Crystal; Case; Theory; Remark; Integrated IR absorption intensity per cell, polarised along the surface normal [km/mol]
hydrogen-covered silicon (110); band of the Si-H stretch of SiH bonded to three Si (2 modes per cell) at the reacting site before the step H* + H* → H2(g) (at two bonded surface atoms (Si-H and Si-H)), computational cell 1.3 nm² in area; rev-vdW-DF2; not checked against measurements; 19